Computed values

Calculations on substitutional Mg on an Ga site near the amorphous SiO2/amorphous InGaZnO4 interface (2.7 Å into the amorphous InGaZnO4 from interface 1) with HISS (remark: one site in one model; a metastable level in HSE06; the same calculation in HSE06 missed its lab check) yield a 0/-1 trap level above the valence band edge of amorphous InGaZnO4 of 1.39 eV.